Simulation summary

4H-CSi, O_i–Si_C complex, 4H polytype, charge +1, spin 1/2, on the quasi-cubic site of C, about C1 symmetry, nucleus: Si with 3 C at 1.85 to 1.90 Å, 1 O at 1.96 Å and 1 Si at 2.28 Å, 2.28 Å from the atom with the most spin by PBEsol on HSE06 geometries (remark: this charge is never the stable one; the isotropic part lacks core polarization) -> ²⁹Si a_iso -49.7 MHz, anisotropic part b of the silicon-29 hyperfine interaction (where A∥ = a + 2b) -22.1 MHz
diamond cubic Si [Fd-3m], Li_i–Au_Si complex, charge 0, spin 1, about C3v symmetry, nucleus: Si with 3 Si at 2.33 Å and 1 Au at 2.36 Å, 2.36 Å from the atom with the most spin by r2SCAN on HSE06 geometries (remark: the ground state is unsure; rough, as it's sensitive to the k-mesh; the isotropic part lacks core polarization) -> ²⁹Si a_iso 16.8 MHz, anisotropic part b of the silicon-29 hyperfine interaction (where A∥ = a + 2b) 1.12 MHz